compound; symmetry; case; functional; remark; result
ZnCl* dissociation to Zn* and Cl* on the W(110) surface; -; -; harmonic transition-state theory on rev-vdW-DF2; "this method missed its lab check on barriers; the saddle is mainly another motion than the bond's breaking"; "log10 of the forward rate constant in s⁻¹ at 200 °C 12.0; log10 of the forward rate constant in s⁻¹ at 300 °C 12.0; log10 of the forward rate constant in s⁻¹ at 400 °C 12.1; log10 of the reverse reaction rate per site in s⁻¹ at unit coverages and 300 °C 7.9"
removal of SiH3 from gaseous Rh(SiH3)(CO) to leave Rh(CO); -; -; CCSD(T)//ωB97X-D3(BJ); "not checked against measurements; some of this molecule's thresholds have a large triples correction"; bond cleavage energy at 0 K 2.98 eV
clean Cu(111) surface after uptake of 13.7 Cl atoms/nm²; -; reaction 1/2 Cl2(g) → Cl(surface), in-plane supercell area: 0.66 nm2; r2SCAN+rVV10; "this method missed its lab check; a rebuilt layer, which a real surface needn't reach"; "integral reaction energy at this coverage, averaged from zero coverage -1.63 eV; mean reaction energy between 9.1 nm⁻² and this coverage -1.04 eV"
perovskite BaTiO3 with 1 Sn for Ti in 8 formula units; -; stress-free, space group R3m; HSE06 on r2SCAN+rVV10 geometries; not checked against measurements; calculated E_gap 4.01 eV
Si occupying a single Mo vacancy 4.1 Å below the Mo3Si(110) surface with Si termination; -; -; BEEF-vdW on rescaled rev-vdW-DF2 geometries; the same calculation in rev-vdW-DF2 missed its lab check on pure metals; formation energy of substitutional Si on the Mo site (referenced to the elemental solids) 1.04 eV
4H-carborundum; No. 186; Ta_i center; DFT-HSE06; "a lower state may be missing; a charge may not be stable; this method missed its lab check"; most positive stable charge state 4 e
interstitial O in amorphous In-Ga-Zn-O with an In:Ga:Zn atomic ratio of 2:3:1; -; peroxo species when q = 0, r(O–In) = 2.11, 2.17 Å and, for the partner atom, r(O′–In) = 2.12, 2.12 Å; HSE06 (relaxed in HSE06); "a learned potential made the glass; not checked against measurements, and a related check on crystals missed; one site in one model; a lower form of another sort isn't counted"; effective two-electron correlation energy (U_eff) -0.63 eV
the gas-phase reaction ZnCl2(AsH3) → ZnCl2 + AsH3; -; -; a collision-limit estimate on r2SCAN-D4//PBE0-D3(BJ); not checked against measurements; "log10 k∞ (s⁻¹), upper bound, 200 °C 11.6; log10 k∞ (s⁻¹), upper bound, 300 °C 12.2; log10 k∞ (s⁻¹), upper bound, 400 °C 12.6"
neutral Ne atom interacting with a neutral Mn atom in vacuum; -; lowest state identified, negative values mean the manganese end is negative; scalar-relativistic r2SCAN; -; "dipole moment at a separation of 2.6 Å -1.01 D; dipole moment at a separation of 2.8 Å -0.74 D; dipole moment at a separation of 3 Å -0.51 D; dipole moment at a separation of 3.25 Å -0.30 D"
amorphous Ga-Zn mixed oxide with a molar Ga-to-Zn ratio of 1:2; -; "Zn atom (bonded to 4 O; 3.32 Å from the defect) at an O vacancy holding one H (charge -1; as H on metal; the missing O was bonded to 4 Zn; nearest metals Zn at 1.6 Å, Zn at 1.8 Å, Zn at 1.9 Å, Zn at 2.1 Å and Zn at 2.9 Å)"; LAK on r2SCAN geometries; "such values missed their lab check; a learned potential made the glass; it may ionize in a larger cell; metals trap two of the electrons, and in HSE06 such forms are almost never as stable as charge +1; the sign means little, as η is near 1"; nuclear quadrupole coupling constant C_Q of ⁶⁷Zn 31.5 MHz
gaseous AlC9H14NO, the monomer of Al2(C7H8NO)2(Me)4 (C7H8NO has SMILES CC([O-])c1ccccn1); -; from the crystal with space group P2/c, 2 formula units per primitive cell, hypothetical packing copied from the Ga analogue; rev-vdW-DF2; -; dipole moment 6.49 D
beta-Si3N4; P63/m; interstitial Al, charge +3; DFT-HSE06; -; "d_Al–N (6 nearest N) 2.26 Å; Al–N bond-stretching force constant (6 nearest N neighbours) -1.9 eV/Å²"
3-atom Ti cluster on Si(100)-(2×1):H with one H on each dimer atom; -; lowest-energy structure found, surface reactions included; DFT-PBEsol; "the same calculation in r2SCAN+rVV10 missed its lab check; an atom lies within the surface; it reacts with the surface, and a lower structure may well be missing"; "energy released per atom when isolated adatoms aggregate into the cluster (positive if exothermic) 1.27 eV; per-atom energy with the bulk metal as zero 0.45 eV; cluster binding energy per atom with respect to atoms in vacuum (> 0 if bound) 5.37 eV"
splitting of surface-bound N2H4 into surface-bound NH2NH and one H adatom on Mo(110) with C6H5C2H5 preadsorbed at an areal density of 1.7 nm⁻²; -; 1.75 nm² cell, PhEt: ethylbenzene; harmonic transition-state theory on rev-vdW-DF2; "this method missed its lab check on clean surfaces' barriers; the search may have missed a lower arrangement of the layer; any barrier to entering the layer is left out"; base-10 logarithm of the reaction probability per incident gas molecule at 300 °C, if not blocked by the layer 0.0
second transition state in the aqueous cleavage of the Si-Si bond of Si(AsH2)(SiH3)(OH)-SiH3 (a cluster model of silicon with arsenic) by F⁻; -; "3 further explicit waters, etchant at 1 mol/L, associative path; at this point: Si-Si breaks and H transfer"; ωB97M-V/SMD//B3LYP-D4; -; "Wiberg bond index of the Si–Si bond to the leaving group 0.12; net atomic charge of the silicon centre from intrinsic atomic orbitals 1.16 e; intrinsic atomic orbital (IAO) charge of the departing silicon -0.27 e"
titanium monosilicide; No. 62; free-standing 0.76 nm diameter [100] nanowire, 20 atoms/cell, cell formula Ti10Si10, 300 K, I ∥ wire axis; DFT-r2SCAN; "not checked against measurements; magnetic here, unlike the bulk, perhaps spuriously; functionals differ widely on its moments"; "ballistic conductance at E − EF = -0.2 eV 0.839 G₀; ballistic conductance at E − EF = -0.1 eV 1.43 G₀; ballistic conductance at E − EF = +0.1 eV 1.62 G₀; ballistic conductance at E − EF = +0.2 eV 2.15 G₀"
CsCu4S3; No. 123; relaxed using the r2SCAN functional; LAK + Boltzmann transport with a constant mean free path; not checked against measurements; "three-axis-averaged transverse orbital Δρ/ρ(0) at Bℓ = 100 T nm (ℓ the mean free path) 1.4 %; three-axis-averaged transverse orbital Δρ/ρ(0) at Bℓ = 1000 T nm (ℓ the mean free path) 46 %; orbital LMR at B × MFP = 100 T nm (mean of three axes) 0.41 %; orbital LMR at B × MFP = 1000 T nm (mean of three axes) 7.3 %"
isolated Mn atom on substrate-free 1T-SnS2 single layer with a cross-layer S vacancy pair on nearest-neighbour top and bottom sites; -; -; RPBE on r2SCAN+rVV10 geometries; "the same calculation in r2SCAN+rVV10 missed its lab check; a lower state that displaces an atom of the sheet isn't counted"; "E_bind at the most favourable binding site, free-atom reference, positive when bound 3.18 eV; relative energy of the deepest site (zero: adatom on pristine sheet) -0.35 eV"
amorphous multicomponent oxide with In, Ga and Zn cations in a mole ratio of 2:1:1; -; "In atom (bonded to 6 O; 3.54 Å from the defect) at interstitial H (charge -1; as H on metal; nearest metals In at 1.9 Å, In at 2.0 Å, Ga at 3.2 Å, Ga at 3.3 Å and In at 3.3 Å)"; DFT-r2SCAN; "not checked against measurements; a learned potential made the glass; usually not the lowest form at this charge; without the cell's charged background, about 0.2 eV higher per unit of positive charge; with the core hole its sign may differ"; "In 1s BE shift (initial state only) vs. mean In BE of the defect-free film -0.64 eV; In 1s binding energy shift without final-state effects, relative to the same atom in the absence of the defect -0.04 eV"
gas-phase reaction Nb(OiPr)5 → NbH(OiPr)4 + Me2CO; -; -; ωB97M(2)//PBE0-D3(BJ); "not checked against measurements; the saddle lies below the separated products"; ΔH‡ (298 K), one step 153.4 kJ mol⁻¹
dissociation of HBr* into Br* and H* on Si-terminated C49 TiSi2(021) (lattice parameters a < c < b); -; -; harmonic transition-state theory on RPBE//rev-vdW-DF2; -; "log10 of the forward rate constant in s⁻¹ at 200 °C 11.6; log10 of the forward rate constant in s⁻¹ at 300 °C 11.7; log10 of the forward rate constant in s⁻¹ at 400 °C 11.7; log10 of the reverse reaction rate per site in s⁻¹ at unit coverages and 300 °C 0.4; common logarithm of the reaction probability per molecule striking the surface from the gas at 300 °C -3.1"
reaction Rh(acac)(CO)2* → Rh(acac)(CO)* + CO* on Rh(111) precovered with 1.3 acac per nm²; -; 1.57 nm² cell, acac: acetylacetonate; RPBE//rev-vdW-DF2; -; "activation barrier relative to the adsorbed reactant 0.15 eV; Ea,app (from the gas-phase reactant) -0.07 eV; transition-state destabilization relative to the clean surface, both energies referenced to the gas (positive = less stable) 0.36 eV"
polar orthorhombic hafnium dioxide; No. 29; P_O center, substitutional site 4a, first coordination shell 3 × Hf and 1 × O, average site-to-neighbour distance 2.21 Å; DFT-HSE06; "the host's gap may be too narrow; not checked against measurements"; "ε(3+/+) − Ev 2.83 eV; Ec − ε(3+/+) 3.24 eV; ε(+/−) − Ev 3.32 eV; Ec − ε(+/−) 2.75 eV"
amorphous In-Ga mixed oxide with a molar In-to-Ga ratio of 1:1; -; "In atom (bonded to 5 O; 2.77 Å from the defect) at interstitial H (charge -1; as a hydroxyl; nearest metals Ga at 2.5 Å, In at 2.6 Å, In at 2.8 Å, In at 2.9 Å and In at 3.0 Å)"; DFT-r2SCAN; "not checked against measurements; a learned potential made the glass; metals trap two of the electrons, and in HSE06 such forms are almost never as stable as charge +1; includes a lasting rearrangement of the glass; without the cell's charged background, about 0.2 eV higher per unit of positive charge; with the core hole its sign may differ"; "In 1s BE shift (initial state only) vs. mean In BE of the defect-free film -0.04 eV; In 1s binding energy shift without final-state effects, relative to the same atom in the absence of the defect 0.02 eV"